| Compound | Space group | System | Theory | Remark | Result |
|---|---|---|---|---|---|
| monoclinic Ga2O3 | - | N in an interstitial position, charge -1, at a 3-fold site of O, Cs symmetry | PBEsol at r2SCAN's lattice | - | length of the defect's N-O bond 1.418 Å |
| α-Al2O3 | No. 167 | Al-site In, charge 0, atom: Al with 6 O at 1.86 to 1.96 Å, 3.7 Å from the defect | HSE06 ΔSCF on r2SCAN geometries | such values missed their lab check, which had only other elements | Al 2p binding energy shift with respect to the pristine bulk 0.06 eV |
| the gas-phase dissociative ionization e⁻ + SH(NMe2) → SH + NMe2⁺ + 2 e⁻ | - | - | CCSD(T)//ωB97X-D3(BJ) | not checked against measurements; a ground state's spin is unsure; the ion is taken intact, though it has a lower isomer | minimum energy thermochemically required for the reaction at 0 K 11.46 eV |
| RuF2(OH)2(H2O)2⁻ (aq) | - | octahedral, doublet | ωB97M-V/SMD//B3LYP-D4 with no outer waters | - | HOMO energy level (E_HOMO) -8.167 eV; ε_LUMO (orbital may be diffuse) 0.775 eV; implicit solvation energy -397.8 kJ mol⁻¹; dipole moment about the center of mass 0.03 D |
| amorphous InGaZnO4 | - | Ga atom (bonded to 4 O at 1.80 to 1.85 Å) (the higher in coupling of 2 such), defect-free, quenched sample 5 | LAK on r2SCAN geometries | such values missed their lab check; a learned potential made the glass | ⁷¹Ga NMR quadrupolar coupling parameter C_Q 14.7 MHz |
| added Al atom in a-AlN | - | charge +3, mean over cells' lowest sites | r2SCAN | this method missed its lab check; a learned potential made the glass | nearest-neighbour distance from Al 1.85 Å |
| a free-standing (100) film of 8 cation layers cut from cubic (Fm-3m) ZrO2 | - | bare, held to its symmetry | one-shot HSE06 on r2SCAN+rVV10 orbitals and geometries | not checked against measurements; keeps its phase only while its symmetry is held; the k-mesh can miss a band edge | χ (bulk CBM, two-surface average) 3.56 eV |
| clean W(110) | - | reaction [C5H4N]* + Mo(NtBu)2(NMe2)2 → NMe2* + [C5H4N]Mo(NtBu)2(NMe2)* (Mo(NtBu)2(NMe2)2 = bis(tert-butylimido)bis(dimethylamido)molybdenum) at a full inhibitor layer of pyridine (bound by pyridine → C5H4N* + ½ H2; 4.7 per nm²), less one molecule per cell,, 1.48 nm² cell, gas at 10 Pa | transition-state theory on rev-vdW-DF2//r2SCAN+rVV10 | not checked against measurements; the product can fall back, so it assumes a further step that takes 1 s; with estimated vibrations | log10 of the site-normalized net reaction rate in s⁻¹ at 150 °C, with competing channels neglected -31.1; log10 of the site-normalized net reaction rate in s⁻¹ at 250 °C, with competing channels neglected -28.9; log10 of the site-normalized net reaction rate in s⁻¹ at 350 °C, with competing channels neglected -27.4 |
| hexagonal Mg3Ir | No. 185 | r2SCAN structure | PBEsol | - | resistivity–mean free path product for transport along a, constant-λ approximation 17.3 ×10⁻¹⁶ Ω m²; c-axis ρ₀λ figure of merit in the constant-mean-free-path approximation 15.7 ×10⁻¹⁶ Ω m²; constant-mean-free-path ρλ (harmonic mean over the three principal axes) 16.7 ×10⁻¹⁶ Ω m² |
| gaseous BCl2(OtBu)⁻ | - | doublet, anion of: (tert-butoxy)dichloroborane | ωB97X-D3(BJ) | the ion is at best metastable | smallest boron–chlorine internuclear separation (central atom to ligand) 1.874 Å; longest centre–ligand distance r_max(B–Cl) 1.907 Å; boron–oxygen distance 1.416 Å; Cl–B–Cl angle 110 °; smallest chlorine–boron–oxygen angle 111 °; ∠(Cl–B–O)_max 113 ° |
| substitutional Ir at the Al site 2.5 Å below the Al/Sc-terminated Al3Sc(111) surface | - | - | rev-vdW-DF2 | this method missed its lab check on pure metals | formation energy of substitutional Ir on the Al site (referenced to the elemental solids) -0.80 eV; energy change on moving the impurity to this site from an equivalent site 4.9 Å below the surface 0.11 eV |
| gallium zinc oxide (amorphous, 5 Ga per 1 Zn) | - | Ga atom (bonded to 4 O; 3.04 Å from the defect) at an O vacancy (charge +2; the missing O was bonded to 2 Ga and 2 Zn; nearest metals Ga at 2.2 Å, Ga at 2.4 Å, Zn at 2.5 Å, Zn at 2.7 Å and Ga at 3.0 Å) | r2SCAN | not checked against measurements; a learned potential made the glass; includes a lasting rearrangement of the glass; without the cell's charged background, about 0.2 eV higher per unit of positive charge; with the core hole its sign may differ | initial-state ΔBE(Ga 1s) vs. the Ga mean in the defect-free film 0.65 eV; initial-state Ga 1s core-level binding energy shift relative to the same atom in the defect-free structure 0.45 eV |
| gas-phase dissociative ionization e⁻ + Ru(allyl)Cl(CO) → RuCl(CO)⁺ + allyl + 2 e⁻ | - | - | ωB97M-V//ωB97X-D3(BJ) | not checked against measurements | minimum energy thermochemically required for the reaction at 0 K 11.61 eV |
| Ir | Fm-3m | under a constant hydrostatic tension of 2 GPa, in tension along [100], other stresses relaxed, stress and strain counted from the hydrostatic state | RPBE | - | tensile Cauchy stress σ at a strain of 1% 4.20 GPa; tensile Cauchy stress σ at a strain of 2.5% 10.4 GPa; tensile Cauchy stress σ at a strain of 5% 19.7 GPa; tensile Cauchy stress σ at a strain of 7.5% 27.5 GPa; tensile Cauchy stress σ at a strain of 10% 33.8 GPa |
| wurtzite Al0.67Sc0.33N with Ga on 8.33% of the cation sites | - | (0001) film at -3% biaxial strain, one quasi-random Al28Sc16Ga4N48 cell, single domain | r2SCAN | not checked against measurements | piezoelectric constant e33 1.34 C m⁻²; piezoelectric constant e31 -0.75 C m⁻²; piezoelectric constant e15 -0.47 C m⁻²; effective piezoelectric stress coefficient e31,f of a clamped film -1.37 C m⁻² |
| monoclinic Hf4CuSi4 | No. 12 | r2SCAN structure, axes b < c < a | HSE06 | - | constant-mean-free-path ρλ (harmonic mean over the three principal axes) 21.7 ×10⁻¹⁶ Ω m² |
| one He atom on free-standing monolayer h-BN with a four-atom hole (one N and its three neighbours) whose 6 rim atoms each carry one H | - | - | transition-state theory on HSE06-D3(BJ) on r2SCAN+rVV10 geometries | not checked against measurements; rough, by a factor of ten or more; no tunnelling | log10(rate/s⁻¹) for single-pore barrier crossing from the gas (p = 1 bar, T = 25 °C) 2.7; log10(rate/s⁻¹) for single-pore barrier crossing from the gas (p = 1 bar, T = 400 °C) 5.2 |
| isolated system of one neutral scandium atom and one neutral iridium atom | - | lowest electronic state found | scalar-relativistic r2SCAN | - | HOMO level at 0.3 Å separation -4.15 eV; HOMO level at 0.35 Å separation -4.91 eV; HOMO level at 0.4 Å separation -4.69 eV; HOMO level at 0.45 Å separation -2.55 eV; HOMO level at 0.5 Å separation -2.30 eV; HOMO level at 0.6 Å separation -2.83 eV |
| amorphous Ta2O5 film surface with an areal OH density of 4.7/nm² | - | reaction HfCp2Cl2 → Hf(C5H5)2Cl* + Cl* (HfCp2Cl2 = dichlorobis(cyclopentadienyl)hafnium), 1.27 nm² cell | HSE06-D3(BJ)//r2SCAN+rVV10 | r2SCAN+rVV10 missed its lab check on barriers; one patch of a glass that a learned potential made; the slab has a lower form | energy barrier with respect to the adsorbed state 0.59 eV; apparent barrier (transition state vs. separated reactants) -1.16 eV |
| gallium zinc oxide (amorphous, 1 Ga per 1 Zn) | - | O atom (bonded to 2 Ga and 1 Zn; 2.98 Å from the defect) at an O vacancy holding one H (charge +1; as H on metal; the missing O was bonded to 3 Ga; nearest metals Ga at 1.7 Å, Ga at 2.0 Å, Ga at 2.7 Å, Zn at 3.2 Å and Zn at 3.2 Å) | LAK on r2SCAN geometries | such values missed their lab check; a learned potential made the glass | nuclear quadrupole coupling constant C_Q of ¹⁷O 4.55 MHz |
| hexagonal NbSi2 (0001) | No. 181 | - | optB88-vdW//rev-vdW-DF2 | not checked against measurements | surface energy σ 2.33 J/m² |
| dissociation of adsorbed CHCOH into adsorbed CHCO and H on Cu(111) | - | - | optB88-vdW//rev-vdW-DF2 | the same calculation in rev-vdW-DF2 missed its lab check; a much lower path may exist | activation energy (Ea) relative to the adsorbed reactant state 1.24 eV; transition-state energy referenced to the vapor-phase reactant -0.61 eV |
| one Sn atom on free-standing monolayer 1H-MoS2 with a vacancy of one Mo and three of its S neighbours (cut from the upper face) | - | - | RPBE on r2SCAN+rVV10 geometries | the same calculation in r2SCAN+rVV10 missed its lab check | −ΔE_ads at the most stable site, relative to the free atom 2.58 eV; energy at the penetration transition state, referenced to the free atom -1.72 eV; energy at the most stable site relative to an adatom on the pristine sheet -1.95 eV; energy relative to an adatom on the pristine sheet at the transition state for passing through -1.09 eV |
| tetragonal Mo2N | No. 141 | N-site Mn | r2SCAN | not checked against measurements; the host's order may not be its lowest; the perfect host can distort, which makes this less sure | E_sol(Mn) vs. bulk Mn and N2 4.72 eV |